{"formula": "Bi1 Sb1 Se3", "sg": "Cm, no. 8", "xc": "PBE+D3(BJ)", "mass per unit volume [g/cc]": 7.062, "mean NN distance [angstrom]": 2.724, "lattice constant a [angstrom]": 14.64, "cell length b [angstrom]": 3.999, "c lattice constant [angstrom]": 9.138, "conventional unit cell angle β [deg]": 93.92}
{"formula": "Bi1 O6 Ru1 Sr2", "sg": "P4/mmm, no. 123", "xc": "GGA-PBE", "mass per unit volume [g/cc]": 6.525, "mean NN distance [angstrom]": 2.193, "lattice constant a [angstrom]": 4.201, "c lattice constant [angstrom]": 8.382, "avg. NN distance at the Bi site (6 neighbors) [angstrom]": 2.150}
{"formula": "Hf1 Nb1 O6 Pb2", "sg": "P4/mmm, no. 123", "xc": "GGA-PBEsol", "mass per unit volume [g/cc]": 9.599, "mean NN distance [angstrom]": 2.193, "lattice constant a [angstrom]": 4.075, "c lattice constant [angstrom]": 8.146, "avg. NN distance at the Pb site (12 neighbors) [angstrom]": 2.881}
{"formula": "TiRu2In", "sg": "P4/mmm", "xc": "GGA-PBEsol", "mass per unit volume [g/cc]": 10.00, "mean NN distance [angstrom]": 2.667, "lattice constant a [angstrom]": 3.093, "c lattice constant [angstrom]": 6.330, "avg. NN distance at the In site (8 neighbors) [angstrom]": 2.771}
{"formula": "Cl1 Mn2 P1", "sg": "P4mm, no. 99", "xc": "rev-vdW-DF2", "mass per unit volume [g/cc]": 3.829, "mean NN distance [angstrom]": 2.353, "lattice constant a [angstrom]": 3.856, "c lattice constant [angstrom]": 5.141, "avg. NN distance at the P site (4 neighbors) [angstrom]": 2.336}
{"formula": "ZnNiBi2", "sg": "P-3m1", "xc": "GGA-PBE", "mass per unit volume [g/cc]": 10.05, "mean NN distance [angstrom]": 2.694, "lattice constant a [angstrom]": 4.484, "c lattice constant [angstrom]": 5.143, "avg. NN distance at the Zn site (8 neighbors) [angstrom]": 2.874}
{"formula": "corundum-type In2O3", "sg": "R-3c, no. 167", "xc": "r²SCAN", "mass per unit volume [g/cc]": 7.189, "mean NN distance [angstrom]": 2.134, "lattice constant a [angstrom]": 5.518, "c lattice constant [angstrom]": 14.59, "shortest interatomic distance involving In [angstrom]": 2.134, "lab value": "density 7.31 g/cm³ (rhombohedral, calculated from the unit cell), a = 5.487, c = 14.51 Å (α, corundum)"}
{"formula": "Na1 S2 Yb1", "sg": "R-3m, no. 166", "xc": "GGA-PBEsol", "mass per unit volume [g/cc]": 5.080, "mean NN distance [angstrom]": 2.725, "lattice constant a [angstrom]": 3.864, "c lattice constant [angstrom]": 19.74, "avg. NN distance at the S site (6 neighbors) [angstrom]": 2.775, "lab value": "a = 3.902, c = 19.91 Å (α-NaFeO2 type, X-ray diffraction)"}